{"formula": "amorphous indium gallium zinc oxide with an atomic ratio of In:Ga:Zn = 1:4:1", "case": "O atom (bonded to 2 Ga and 1 Zn; 1.61 Å from the defect) at interstitial H (charge +1; as a hydroxyl; nearest metals Zn at 2.5 Å, Ga at 2.5 Å, Ga at 2.6 Å, Zn at 2.6 Å and Ga at 2.7 Å)", "xc": "HSE06 on r2SCAN geometries", "remark": "such values missed their lab check; a learned potential made the glass", "quadrupole coupling C_Q of ¹⁷O [MHz]": 4.27}
{"formula": "amorphous InGaZnO4", "case": "O atom (bonded to 2 In and 1 Ga; to 3 In and 1 Ga without the defect; 1.75 Å from the defect) at an O vacancy (charge +2; the missing O was bonded to 3 In; nearest metals In at 2.1 Å, In at 2.2 Å, In at 2.4 Å, Ga at 3.2 Å and In at 3.3 Å)", "xc": "r2SCAN meta-GGA", "remark": "such values missed their lab check; a learned potential made the glass; the sign means little, as η is near 1", "quadrupole coupling C_Q of ¹⁷O [MHz]": -2.74, "field-gradient asymmetry η": 0.97}
{"formula": "amorphous indium-gallium oxide (1:2 In:Ga)", "case": "O atom (bonded to 2 In and 1 Ga at 1.86 to 2.14 Å), defect-free, melt-quenched sample 8", "xc": "r2SCAN meta-GGA", "remark": "such values missed their lab check; a learned potential made the glass", "quadrupole coupling C_Q of ¹⁷O [MHz]": 6.09, "field-gradient asymmetry η": 0.19}
{"formula": "amorphous In-Ga-Zn oxide (In:Ga:Zn = 2:3:1)", "case": "O atom (bonded to 2 Ga and 1 Zn at 1.83 to 1.99 Å), defect-free, quenched sample 4", "xc": "HSE06 on r2SCAN geometries", "remark": "such values missed their lab check; a learned potential made the glass", "quadrupole coupling C_Q of ¹⁷O [MHz]": 5.96}
{"formula": "amorphous indium-zinc oxide (2:1 In:Zn)", "case": "O atom (bonded to 3 In and 1 Zn; 3.21 Å from the defect) at an O vacancy (charge +2; the missing O was bonded to 3 In and 1 Zn; nearest metals In at 2.3 Å, In at 2.5 Å, In at 2.6 Å, In at 2.8 Å and Zn at 2.9 Å)", "xc": "LAK on r2SCAN geometries", "remark": "such values missed their lab check; a learned potential made the glass; includes a lasting rearrangement of the glass; the sign means little, as η is near 1", "quadrupole coupling C_Q of ¹⁷O [MHz]": -2.82}
{"formula": "amorphous indium-zinc oxide (1:2 In:Zn)", "case": "O atom (bonded to 1 In and 3 Zn; 3.25 Å from the defect) at interstitial H (charge +1; as a hydroxyl; nearest metals Zn at 2.3 Å, Zn at 2.4 Å, Zn at 2.6 Å, Zn at 2.6 Å and Zn at 2.6 Å)", "xc": "r2SCAN meta-GGA", "remark": "such values missed their lab check; a learned potential made the glass; the sign means little, as η is near 1", "quadrupole coupling C_Q of ¹⁷O [MHz]": 1.32, "field-gradient asymmetry η": 0.98}
{"formula": "amorphous indium-gallium oxide (3:1 In:Ga)", "case": "O atom (bonded to 1 In and 2 Ga at 1.83 to 2.16 Å), defect-free, melt-quenched sample 7", "xc": "r2SCAN meta-GGA", "remark": "such values missed their lab check; a learned potential made the glass", "quadrupole coupling C_Q of ¹⁷O [MHz]": -4.16, "field-gradient asymmetry η": 0.74}
{"formula": "amorphous indium-gallium oxide (1:5 In:Ga)", "case": "O atom (bonded to 3 Ga; 2.97 Å from the defect) at an O vacancy (charge 0; the missing O was bonded to 3 Ga; nearest metals Ga at 1.5 Å, Ga at 1.6 Å, Ga at 2.1 Å, Ga at 3.3 Å and Ga at 3.4 Å)", "xc": "HSE06 on r2SCAN geometries", "remark": "such values missed their lab check; a learned potential made the glass", "quadrupole coupling C_Q of ¹⁷O [MHz]": 5.67}
{"formula": "amorphous indium-zinc oxide (1:5 In:Zn)", "case": "O atom (bonded to 4 Zn; 3.41 Å from the defect) (the higher in coupling of 2 such) at interstitial H (charge +1; as a hydroxyl; nearest metals Zn at 2.2 Å, Zn at 2.4 Å, Zn at 2.6 Å, Zn at 2.7 Å and In at 2.8 Å)", "xc": "r2SCAN meta-GGA", "remark": "such values missed their lab check; a learned potential made the glass", "quadrupole coupling C_Q of ¹⁷O [MHz]": 3.16, "field-gradient asymmetry η": 0.74}
{"formula": "amorphous indium gallium zinc oxide with an atomic ratio of In:Ga:Zn = 1:3:2", "case": "O atom (bonded to 1 In and 2 Ga; 3.51 Å from the defect) at interstitial H (charge +1; as a hydroxyl; nearest metals Zn at 2.3 Å, In at 2.6 Å, Ga at 2.8 Å, Zn at 2.9 Å and Ga at 2.9 Å)", "xc": "r2SCAN meta-GGA", "remark": "such values missed their lab check; a learned potential made the glass; includes a lasting rearrangement of the glass", "quadrupole coupling C_Q of ¹⁷O [MHz]": 4.89, "field-gradient asymmetry η": 0.37}
{"formula": "amorphous indium gallium zinc oxide with an atomic ratio of In:Ga:Zn = 10:1:1", "case": "O atom (neighbours In at 2.15 Å (which has 5 O), In at 2.16 Å (5 O), In at 2.16 Å (4 O), In at 2.52 Å (5 O); 2.48 Å from the defect) at an O vacancy holding one H (charge -1; as H on metal; the missing O was bonded to 3 In and 1 Ga; nearest metals In at 1.8 Å, Ga at 1.9 Å, In at 2.4 Å, In at 2.8 Å and In at 3.4 Å)", "xc": "r2SCAN meta-GGA", "remark": "such values missed their lab check; a learned potential made the glass; it may ionize in a larger cell; metals trap two of the electrons, and in HSE06 such forms are almost never as stable as charge +1", "quadrupole coupling C_Q of ¹⁷O [MHz]": 3.24, "field-gradient asymmetry η": 0.55}
{"formula": "amorphous indium gallium zinc oxide with an atomic ratio of In:Ga:Zn = 5:1:6", "case": "O atom (bonded to 1 In, 1 Ga and 1 Zn; 2.93 Å from the defect) at an O vacancy holding one H (charge +1; as H on metal; the missing O was bonded to 2 In and 1 Ga; nearest metals Ga at 1.8 Å, In at 2.5 Å, In at 2.5 Å, Zn at 3.2 Å and In at 3.6 Å)", "xc": "LAK on r2SCAN geometries", "remark": "such values missed their lab check; a learned potential made the glass", "quadrupole coupling C_Q of ¹⁷O [MHz]": 4.30}